Calculated properties

Formula; Symmetry; System; Method; Remark; Surface energy [J/m2]
(001) KRhCd3 surface; Imma, no. 74; -; r2SCAN meta-GGA; -; 0.64
(10-11) BiTa7O19 surface; P-6c2, no. 188; -; r2SCAN meta-GGA; -; 1.22
(103) Ru2Pt3 surface; I4/mmm, no. 139; -; r2SCAN meta-GGA; -; 2.24
(10-12) zeta-Cu10Sn3 surface; P63/m, no. 176; -; r2SCAN meta-GGA; -; 1.14
Ag2CdSiTe2Se2; C2; (101) surface; r2SCAN+rVV10; -; 0.41
(11-20) Ti3N2 surface; R-3c, no. 167; -; r2SCAN meta-GGA; -; 2.70
(12-34) Sc3Cu2Ga surface; P-3m1, no. 164; -; r2SCAN+rVV10; -; 1.71
Cu2SeCl; I-42d; (101) surface; r2SCAN+rVV10; perhaps lowered by a distortion; 0.42
(11-1) MgV47N24 surface; Cm, no. 8; -; r2SCAN meta-GGA; -; 2.66
(0001) La2Pt3Ge surface; R-3m, no. 166; -; r2SCAN meta-GGA; -; 0.99
(01-12) HgGeTe surface; P3m1, no. 156; -; r2SCAN+rVV10; -; 0.37
Ti2Be2Ga; Cmmm; (001) surface; r2SCAN meta-GGA; -; 2.35
(102) chalcopyrite silver gallium diselenide surface; -; -; r2SCAN meta-GGA; -; 0.38
(010) Li2GeTe3 surface; Cmc21, no. 36; -; r2SCAN+rVV10; -; 0.31
(02-21) Lu2ScNi9 surface; R3m, no. 160; -; r2SCAN meta-GGA; -; 2.07
(100) YAu3(NO2)4(NO3)16 surface; P-1, no. 2; -; r2SCAN+rVV10; -; 0.30
(010) Al5Ge surface; Cmmm, no. 65; -; DFT (PBEsol); -; 0.89
(111) actinium(III) sulfide surface; Pnma, no. 62; -; r2SCAN meta-GGA; -; 0.65
(310) SrPd4Si4 surface; I4/m, no. 87; -; r2SCAN meta-GGA; -; 1.16
(010) HfSe5 surface; Cmcm, no. 63; -; r2SCAN+rVV10; -; 0.14
(10-13) KPbIO6 surface; P312, no. 149; -; r2SCAN meta-GGA; may be polar; 0.54
(112) one-dimensional long-period superstructure PdCu3 surface; P4/mmm, no. 123; -; r2SCAN meta-GGA; -; 1.80
(01-12) Fe6Co surface; R-3m, no. 166; -; r2SCAN meta-GGA; -; 2.64
(110) Ag4In3 surface; I4/mmm, no. 139; -; r2SCAN meta-GGA; -; 0.47
(110) Co4Pt5 surface; I4/mmm, no. 139; -; r2SCAN meta-GGA; -; 2.08
(110) Heusler Ni2ZrGa surface; -; no spin; r2SCAN meta-GGA; -; 1.66
(11-1) Ag4CdSi2S7 surface; Cc, no. 9; -; r2SCAN meta-GGA; -; 0.32
(116) Ti4MoIr3 surface; I4/mmm, no. 139; -; r2SCAN meta-GGA; -; 2.59
(11-22) Ho5Tl4 surface; P63/mcm, no. 193; -; r2SCAN meta-GGA; -; 1.03
(021) La3PdCu3 surface; Cmcm, no. 63; -; r2SCAN meta-GGA; -; 0.94
Al2SbAs; P-4m2; (113) surface; r2SCAN+rVV10; -; 0.91
(001) Bi2OS2 surface; P4/nmm, no. 129; -; r2SCAN+D4; -; 0.27